* layered hexagonal phase of GaN containing calcium at 12.5% and hafnium at 12.5% of the cation sites, constrained to stay flat, zero stress, one Ga₃₆Ca₆Hf₆N₄₈ special quasirandom structure (SQS): PBEsol (remark: not checked against measurements) lattice parameter a 3.450 Å, unit-cell parameter c 4.675 Å
* non-crystalline Ga-Zn oxide of metal composition Ga:Zn = 1:2, Zn atom (neighbours O at 1.92, 2.00, 2.02 and 2.04 Å; nearest metal Zn at 2.74 Å; 2.19 Å from the defect) at an O vacancy (charge +1; the missing O was bonded to 1 Ga and 3 Zn; nearest metals Zn at 1.6 Å, Zn at 1.9 Å, Zn at 2.2 Å, Ga at 3.2 Å and Zn at 3.2 Å): r2SCAN (remark: not checked against measurements; a learned potential made the glass; the isotropic part lacks core polarization; this form is never the stable one in HSE06) zinc-67 isotropic hyperfine constant 16.9 MHz, zinc-67 principal hyperfine parameter A of smallest magnitude 12.7 MHz, principal ⁶⁷Zn HFCC (middle in magnitude) 15.3 MHz, largest-magnitude principal value of the ⁶⁷Zn hyperfine tensor 22.7 MHz
* amorphous In-Ga-Zn oxide (In:Ga:Zn = 3:2:1), O atom (bonded to 2 In, 1 Ga and 1 Zn; 3.71 Å from the defect) at interstitial H (charge -1; as a hydroxyl; nearest metals Zn at 2.5 Å, Ga at 2.5 Å, In at 2.7 Å, In at 2.8 Å and Ga at 3.0 Å): r2SCAN (remark: not checked against measurements; a learned potential made the glass; metals trap two of the electrons, and in HSE06 such forms are almost never as stable as charge +1; without the cell's charged background, about 0.2 eV higher per unit of positive charge; with the core hole its sign may differ) initial-state contribution to the O 1s binding energy shift from the average over O atoms in the defect-free film -0.45 eV, initial-state oxygen 1s core-electron binding energy minus that of the same atom without the defect -0.15 eV
* alpha-aluminum(III) oxide, Pd_Al defect, spin magnetic moments of 1 and 2 μB in charge states 0 and -1, respectively: r2SCAN (remark: the carrier changes its orbital on the way; from an extrapolated curve; such barriers missed their lab check, and real ones can be far lower) ΔEb for hole capture, q = -1 (classical, from potential energy curves along the configuration coordinate) 0.60 eV
* gaseous MoCp2Me, name: bis(cyclopentadienyl)(methyl)molybdenum: ωB97M-V without VV10//ωB97X-D3(BJ) permanent dipole moment 1.56 D
* pristine Ir(111), C atom (bonded to H, 2 C and Zr; one of 5 alike) of intact adsorbed ZrCp(NMe2)3, adsorbate coverage of 0.98 per nm²: r2SCAN ΔSCF on r2SCAN+rVV10 geometries (remark: not checked against measurements; at best metastable, as a reacted form is lower; the hole is probably overscreened in this small cell; a charge-transfer final state, so the main line may lie higher) core-level C 1s binding-energy shift (relative to C bonded to H, 2 C and Zr in gaseous ZrCp(NMe2)3, after adding the adsorbate-free surface's work function) 0.74 eV, final-state (screening) part of the C 1s shift (relative to C bonded to H, 2 C and Zr in gaseous ZrCp(NMe2)3, after adding the adsorbate-free surface's work function) -1.52 eV
* gas-phase dissociative ionization e⁻ + SiH3CH2SiH2Me → SiH3CH2SiH2⁺ (rearranged) + CH3 + 2 e⁻, parent molecule: 1,3-disilabutane: ωB97M-V//ωB97X-D3(BJ) (remark: not checked against measurements) thermochemical threshold at 0 K 10.37 eV
* 2H-MoS₂ (monolayer, free-standing), defect: NO_S: HSE06 (remark: the same atoms are lower as another defect) lowest-energy charge state for a mid-gap Fermi level 0.00 e, upper end of the range of stable charges 0.00 e, minimum stable defect charge q_min -1 e
* amorphous indium gallium zinc oxide with an atomic ratio of In:Ga:Zn = 2:1:2, O atom (neighbours Zn at 1.97 Å (which has 4 O), Zn at 2.04 Å (5 O), In at 2.11 Å (5 O), In at 2.18 Å (6 O)), non-defective cell, melt-quench realization 4, spectrum broadened by 1 eV, photon energies calibrated using the experimental ZnO peak: r2SCAN with a full core hole (remark: not checked against measurements; a learned potential made the glass) X-ray absorption cross-section σ at O K-edge peak 1 of 2 1.22 Mb, O K-edge absorption cross section at the 2nd of 2 peaks 0.87 Mb
* amorphous InGaZnO4 (cooled at 3 K/ps), Ga atom (neighbours O at 1.83, 1.86 and 1.86 Å; H at 1.61 Å; nearest metal Zn at 2.85 Å; 1.61 Å from the defect) at an O vacancy holding one H (charge -1; as H on metal; the missing O was bonded to 1 Ga and 2 Zn; nearest metals Ga at 1.8 Å, Zn at 2.0 Å, Zn at 2.7 Å, Ga at 3.0 Å and Ga at 3.3 Å): HSE06 on r2SCAN geometries (remark: such values missed their lab check; a learned potential made the glass; metals trap two of the electrons, and in HSE06 such forms are almost never as stable as charge +1; includes a lasting rearrangement of the glass) ⁷¹Ga quadrupolar coupling constant C_Q 12.5 MHz, asymmetry parameter of the nuclear quadrupole interaction 0.23
* surface reaction H₂(ads) + Cl(ads) → HCl(ads) + H(ads) on Mo(110) bearing 8.9 preadsorbed Cl per nm², lateral cell area: 1.12 nm²: harmonic transition-state theory on optB88-vdW//rev-vdW-DF2 (remark: the same calculation in rev-vdW-DF2 missed its lab check on clean surfaces' barriers; the layer rearranges into a higher form than its reference, and a lower one may exist; the barrier may be too high, as the path starts above the reactants' lowest state) log₁₀(k_−1/s⁻¹), reverse step, per site with θ = 1 for each reacting adsorbate, T = 300 °C 5.7
* the gas-phase dissociative ionization e⁻ + SiCl3I → SiCl3 + I⁺ + 2 e⁻: B2GP-PLYP-D3(BJ)//ωB97X-D3(BJ) (remark: not checked against measurements) thermochemical threshold at 0 K 13.34 eV
* 5-layer stack of WS2 in AbA CaC BcB CbC BaB stacking, stacking order: bottom → top, anions: uppercase: LDA (remark: not checked against measurements) interlayer gap d between layers 1 and 2 from the bottom, measured between facing atomic planes 2.938 Å, interlayer gap d between layers 2 and 3 from the bottom, measured between facing atomic planes 2.944 Å, interlayer gap d between layers 3 and 4 from the bottom, measured between facing atomic planes 2.950 Å, interlayer gap d between layers 4 and 5 from the bottom, measured between facing atomic planes 2.939 Å
* the gas-phase dissociative ionization e⁻ + SiF2ClBr → SiFClBr⁺ + F + 2 e⁻: ωB97M-V//ωB97X-D3(BJ) (remark: not checked against measurements) thermochemical threshold at 0 K 14.64 eV
* the gas-phase dissociative electron attachment e⁻ + HfMeF → HfF⁻ + CH3: B2GP-PLYP-D3(BJ)//ωB97X-D3(BJ) (remark: not checked against measurements; the spin-orbit correction may lower a closed shell slightly too much) thermochemical threshold at 0 K 2.86 eV
* reaction GeFCl₃(g) → GeFCl₂(g) + Cl(g): B2GP-PLYP-D3(BJ)//ωB97X-D3(BJ) (remark: not checked against measurements) bond strength (BDE, 0 K) 3.84 eV
* Si-doped m-ZrO₂ (P21/c), 6.25 cat% Si, epitaxially strained to the (001) plane of the polar phase at -3% biaxial strain, in its own lowest-energy orientation, single Zr₃₀Si₂O₆₄ SQS: r2SCAN+rVV10 density 5.837 g/cc, effective polar phonon frequency 364 cm⁻¹
* an isolated pair of neutral Se and Au atoms, lowest electronic state found, spin-unrestricted: scalar-relativistic r2SCAN difference between the numbers of majority- and minority-spin electrons at 1.5 Å 1, difference between the numbers of majority- and minority-spin electrons at 1.6 Å 1, difference between the numbers of majority- and minority-spin electrons at 1.8 Å 1, difference between the numbers of majority- and minority-spin electrons at 2 Å 1, difference between the numbers of majority- and minority-spin electrons at 2.2 Å 1
* m-HfO₂ (1̄11) slab in vacuum (P21/c, 6 cation layers), clean surfaces, 1 Ca substituting for Hf and 1 O vacancy per 44 Å² cell, dopants in the subsurface (second) cation layer: one-shot HSE06 on r2SCAN+rVV10 orbitals and geometries (remark: not checked against measurements; the k-mesh can miss a band edge) dopant-side surface ionization potential 7.18 eV, ionisation energy of the far face 7.59 eV, dopant-side electron affinity 1.94 eV, electron affinity of the far surface 2.35 eV, calculated electronic band gap (counting any surface states) 5.24 eV
* Pca2₁ HfO₂ with an uncompensated oxygen-vacancy concentration of 3.12% of the O sublattice, single-domain (001)-oriented film, +2% biaxial strain, Hf₃₂O₆₂ supercell, axis 1 along the long axis, axis 3 along the polarization referenced to fluorite: LDA (remark: not checked against measurements) piezoelectric strain coefficient d33,f of a clamped thin film, normal to the film plane -7.07 pm/V
* dissociative ionization of gas-phase LuH₂ by electron impact to give LuH⁺ + H + 2e⁻: r2SCAN-D4//ωB97X-D3(BJ) (remark: not checked against measurements) thermochemical threshold at 0 K 9.09 eV
* transition state for gas-phase ligand exchange between SiCl₄ and AlI₃ to give SiCl₃I and AlClI₂, singlet reaction channel: ωB97X-D3(BJ) forming Al–Cl bond length 2.26 Å, forming-bond Al-Cl Mayer BO 0.70
* [Cd(SO₄)(H₂O)₅]⁰(aq), octahedral, singlet, ligand bound by 1 sulfuryl O; ligand, in any protonation state: sulfate: ωB97M-V/SMD//B3LYP-D4 with 12 explicit outer waters combined IAO charge of all outer-sphere H2O molecules 0.09 e
* H at an interstitial site in amorphous In-Ga-Zn oxide (In:Ga:Zn = 1:1:2 at. ratio), mean across sites: HSE06 (relaxed in HSE06) (remark: a learned potential made the glass; not checked against measurements; in r2SCAN it would probably ionise first at some sites) lowest single-jump barrier, M–H → M′–H, charge -1 0.80 eV